{"formula": "Y3O2(SeO3)2Cl", "sg": "Pnma", "xc": "r2SCAN", "highest phonon frequency ω_max [1/cm]": 874, "zone-center wavenumber νLO of the highest longitudinal mode [1/cm]": 874, "mean phonon frequency [1/cm]": 333, "Debye temperature ΘD based on the mean phonon frequency ⟨ω⟩ [K]": 639, "largest phonon DOS gap [1/cm]": 47, "ZPE [meV per atom]": 61.9}
{"formula": "Cr3GaSe5", "sg": "C2/m", "xc": "r2SCAN", "remark": "has imaginary modes; may be too low, without LO-TO splitting", "highest phonon frequency ω_max [1/cm]": 296}
{"formula": "horváthite-(Y) (NaYCO3F2)", "xc": "r2SCAN", "highest phonon frequency ω_max [1/cm]": 1653, "zone-center wavenumber νLO of the highest longitudinal mode [1/cm]": 1653, "mean phonon frequency [1/cm]": 432, "Debye temperature ΘD based on the mean phonon frequency ⟨ω⟩ [K]": 828, "largest phonon DOS gap [1/cm]": 306, "ZPE [meV per atom]": 80.3}
{"formula": "SnHgAg2Te3S", "sg": "Cm", "xc": "r²SCAN+rVV10", "remark": "may be too low, without LO-TO splitting", "highest phonon frequency ω_max [1/cm]": 314}
{"formula": "PdSr2H4", "sg": "Pnma", "xc": "r2SCAN", "highest phonon frequency ω_max [1/cm]": 1483, "mean phonon frequency [1/cm]": 497, "Debye temperature ΘD based on the mean phonon frequency ⟨ω⟩ [K]": 953, "largest phonon DOS gap [1/cm]": 628, "ZPE [meV per atom]": 92.4, "constant-volume specific heat capacity at 298 K [J g⁻¹ K⁻¹]": 0.409}
{"formula": "Pb3Rb2I8", "sg": "C2/m", "xc": "r²SCAN+rVV10", "highest phonon frequency ω_max [1/cm]": 125, "zone-center wavenumber νLO of the highest longitudinal mode [1/cm]": 125, "mean phonon frequency [1/cm]": 61, "Debye temperature ΘD based on the mean phonon frequency ⟨ω⟩ [K]": 118, "largest phonon DOS gap [1/cm]": 0, "ZPE [meV per atom]": 11.4}
{"formula": "BiO2", "sg": "P42/mnm", "xc": "r2SCAN", "remark": "has imaginary modes; may be too low, without LO-TO splitting", "highest phonon frequency ω_max [1/cm]": 449}
{"formula": "In3AsSe3", "sg": "Pmn21", "xc": "r²SCAN+rVV10", "highest phonon frequency ω_max [1/cm]": 251, "zone-center wavenumber νLO of the highest longitudinal mode [1/cm]": 251, "mean phonon frequency [1/cm]": 136, "Debye temperature ΘD based on the mean phonon frequency ⟨ω⟩ [K]": 261, "largest phonon DOS gap [1/cm]": 0, "ZPE [meV per atom]": 25.3}
{"formula": "Si3As4", "sg": "P-43m", "xc": "r2SCAN", "highest phonon frequency ω_max [1/cm]": 436, "zone-center wavenumber νLO of the highest longitudinal mode [1/cm]": 436, "mean phonon frequency [1/cm]": 233, "Debye temperature ΘD based on the mean phonon frequency ⟨ω⟩ [K]": 448, "largest phonon DOS gap [1/cm]": 95, "ZPE [meV per atom]": 43.4}
{"formula": "VCaSrF6", "sg": "P-31c", "xc": "r²SCAN+U", "highest phonon frequency ω_max [1/cm]": 492, "zone-center wavenumber νLO of the highest longitudinal mode [1/cm]": 492, "mean phonon frequency [1/cm]": 244, "Debye temperature ΘD based on the mean phonon frequency ⟨ω⟩ [K]": 468, "largest phonon DOS gap [1/cm]": 26, "ZPE [meV per atom]": 45.4}
{"formula": "BaAuO2", "sg": "C2/m", "xc": "r2SCAN", "highest phonon frequency ω_max [1/cm]": 632, "zone-center wavenumber νLO of the highest longitudinal mode [1/cm]": 632, "mean phonon frequency [1/cm]": 242, "Debye temperature ΘD based on the mean phonon frequency ⟨ω⟩ [K]": 465, "largest phonon DOS gap [1/cm]": 29, "ZPE [meV per atom]": 45.0}
{"formula": "Al2CoMn", "sg": "P4/mmm", "xc": "r2SCAN", "highest phonon frequency ω_max [1/cm]": 390, "mean phonon frequency [1/cm]": 262, "Debye temperature ΘD based on the mean phonon frequency ⟨ω⟩ [K]": 503, "largest phonon DOS gap [1/cm]": 11, "ZPE [meV per atom]": 48.8, "constant-volume specific heat capacity at 298 K [J g⁻¹ K⁻¹]": 0.516}
{"formula": "AuLaBaS3", "sg": "Cmcm", "xc": "r²SCAN+rVV10", "highest phonon frequency ω_max [1/cm]": 281, "zone-center wavenumber νLO of the highest longitudinal mode [1/cm]": 280}
{"formula": "BaMn3P3O12", "sg": "Imma", "xc": "r²SCAN+U", "highest phonon frequency ω_max [1/cm]": 1158, "zone-center wavenumber νLO of the highest longitudinal mode [1/cm]": 1158, "mean phonon frequency [1/cm]": 450, "Debye temperature ΘD based on the mean phonon frequency ⟨ω⟩ [K]": 863, "largest phonon DOS gap [1/cm]": 180, "ZPE [meV per atom]": 83.7}
{"formula": "CoPO4", "sg": "Pna2_1", "xc": "r²SCAN+U", "highest phonon frequency ω_max [1/cm]": 1158, "zone-center wavenumber νLO of the highest longitudinal mode [1/cm]": 1158, "mean phonon frequency [1/cm]": 476, "Debye temperature ΘD based on the mean phonon frequency ⟨ω⟩ [K]": 913, "largest phonon DOS gap [1/cm]": 294, "ZPE [meV per atom]": 88.5}
{"formula": "VNb2Ba3O9", "sg": "P-3m1", "xc": "r²SCAN+U", "highest phonon frequency ω_max [1/cm]": 752, "zone-center wavenumber νLO of the highest longitudinal mode [1/cm]": 751, "mean phonon frequency [1/cm]": 311, "Debye temperature ΘD based on the mean phonon frequency ⟨ω⟩ [K]": 597, "largest phonon DOS gap [1/cm]": 12, "ZPE [meV per atom]": 57.9}